Relaxed structures from a DFT study of Cd on Ga's site next to interstitial Li in GaN (P63mc)

They can include metastable forms, forms that only their symmetry keeps from distorting, and reference structures, such as a clean host or a free molecule. Many lattices were held, and may come from another functional. Learned potentials proposed many of the starting structures, and made any amorphous part.

A supercell with the defect (1 Cd, 77 Ga, 1 Li and 78 N atoms, charge +1, net moment 1 μB), relaxed in HSE06:
157
Lattice="11.1438 -2.7574 5.1846 -1.592 -8.2721 10.3692 6.3679 -5.5148 -10.3692" pbc="T T T"
N 7.956 -6.433 -8.403
Ga 6.399 -7.373 -7.695
N 6.399 -7.363 -5.76
N 9.566 -7.354 -5.817
N 12.774 -7.373 -5.846
N 4.777 -4.578 -5.771
Ga 6.369 -9.2 -5.164
Ga 9.527 -9.193 -5.179
Ga 4.78 -6.435 -5.185
Ga 7.979 -6.427 -5.158
Ga 11.161 -6.438 -5.188
N 6.377 -9.188 -3.219
N 9.554 -9.193 -3.229
N 12.735 -9.199 -3.213
N 4.777 -6.433 -3.226
N 7.974 -6.427 -3.211
N 11.16 -6.438 -3.237
N 3.178 -3.674 -3.218
N 6.374 -3.675 -3.211
N 15.936 -9.203 -2.954
Ga 4.788 -10.088 -2.584
Ga 7.963 -10.109 -2.587
Ga 11.134 -10.118 -2.579
Ga 9.564 -7.357 -2.598
Ga 12.744 -7.357 -2.583
Ga 6.371 -7.347 -2.599
Ga 4.775 -4.597 -2.595
Ga 7.967 -4.591 -2.583
Ga 14.315 -10.128 -2.533
Ga 15.928 -7.336 -2.529
N 6.358 -12.862 -0.64
N 4.783 -10.09 -0.636
N 7.96 -10.106 -0.635
N 11.142 -10.111 -0.631
N 14.312 -10.12 -0.589
N 6.366 -7.352 -0.647
N 9.561 -7.362 -0.65
N 12.742 -7.357 -0.633
N 3.191 -7.347 -0.639
N 4.777 -4.594 -0.639
N 7.962 -4.596 -0.624
N 11.142 -4.596 -0.633
N 3.208 -1.841 -0.645
Ga 14.323 -11.955 0.018
Ga 4.761 -11.927 -0.008
Ga 7.956 -11.936 0.002
Ga 11.143 -11.946 0.002
Ga 3.193 -9.176 0.002
Ga 6.372 -9.184 0.001
Ga 9.553 -9.195 0.002
Ga 12.729 -9.192 0.018
Ga 7.964 -6.455 -0.036
Ga 4.782 -6.431 -0.003
Ga 11.146 -6.442 -0.015
Ga 14.323 -6.428 0.017
Ga 3.192 -3.679 0.002
Ga 6.363 -3.672 -0.018
Ga 1.656 -0.894 0.024
N 9.514 -14.68 1.936
N 4.765 -11.954 1.95
N 7.957 -6.498 1.914
N 11.141 -6.447 1.938
N 6.362 -3.662 1.942
N 14.326 -11.956 1.968
N 7.948 -11.946 1.955
N 11.14 -11.95 1.956
N 3.184 -9.191 1.956
N 6.361 -9.203 1.953
N 9.551 -9.202 1.956
N 12.731 -9.193 1.967
N 1.596 -6.436 1.952
N 4.778 -6.432 1.953
N 3.182 -3.673 1.955
N 9.534 -3.664 1.982
Ga 7.924 -4.7 2.497
Ga 11.158 -4.603 2.528
Ga 6.298 -1.796 2.519
Ga 6.358 -12.862 2.602
Ga 12.729 -12.862 2.598
Ga 9.539 -12.847 2.594
Ga 4.772 -10.116 2.595
Ga 7.953 -10.11 2.594
Ga 11.141 -10.112 2.597
Ga 14.33 -10.109 2.591
Ga 3.186 -7.354 2.593
Ga 6.352 -7.376 2.591
Ga 9.558 -7.372 2.586
Ga 12.735 -7.356 2.591
Ga 1.596 -4.604 2.599
Ga 4.769 -4.597 2.592
Ga 3.173 -1.841 2.602
Li 8.002 -2.78 3.827
N 14.299 -15.485 4.449
N 7.824 -4.638 4.447
N 9.554 -12.872 4.547
N 4.774 -10.118 4.549
N 7.958 -10.114 4.548
N 3.178 -7.361 4.544
N 6.353 -7.373 4.542
N 12.755 -7.373 4.545
N 9.543 -7.343 4.544
N 11.381 -4.732 4.456
N 1.582 -4.601 4.548
N 4.729 -4.61 4.544
N 6.367 -12.868 4.555
N 12.721 -12.817 4.55
N 1.591 -10.11 4.552
N 11.134 -10.096 4.551
Ga 12.737 -14.607 5.232
Ga 7.959 -11.951 5.189
Ga 4.782 -11.945 5.208
Ga 11.125 -11.925 5.192
Ga 3.185 -9.195 5.185
Ga 6.363 -9.201 5.187
Ga 9.538 -9.187 5.187
Ga 12.742 -9.21 5.187
Ga 4.765 -6.451 5.183
Ga 11.158 -6.503 5.208
Ga 1.595 -6.437 5.183
Ga 7.931 -6.43 5.169
Ga 6.284 -3.726 5.229
Cd 9.636 -3.725 5.315
N 7.965 -11.948 7.144
N 11.142 -11.946 7.143
N 3.185 -9.19 7.139
N 6.369 -9.191 7.142
N 9.55 -9.183 7.14
N 1.602 -6.43 7.137
N 4.778 -6.434 7.137
N 7.955 -6.424 7.127
N 11.149 -6.434 7.147
N 12.745 -14.701 7.159
Ga 9.553 -12.869 7.777
Ga 12.736 -12.854 7.79
Ga 1.592 -10.108 7.768
Ga 4.776 -10.107 7.774
Ga 7.961 -10.109 7.775
Ga 11.145 -10.105 7.768
Ga 3.188 -7.351 7.773
Ga 6.368 -7.352 7.772
Ga 0.02 -7.349 7.77
Ga 9.544 -7.343 7.774
N 4.775 -10.104 9.73
N 7.965 -10.105 9.737
N 11.15 -10.107 9.717
N 3.179 -7.342 9.728
N 6.366 -7.349 9.728
N 9.548 -7.337 9.725
Ga 3.189 -9.173 10.349
Ga 9.572 -9.175 10.333
Ga 7.96 -11.944 10.366
Ga 11.148 -11.94 10.352
Ga 6.367 -9.183 10.351
N 11.151 -11.937 12.303
N 6.356 -9.192 12.312
N 9.606 -9.156 12.284
Ga 8.034 -10.026 12.869
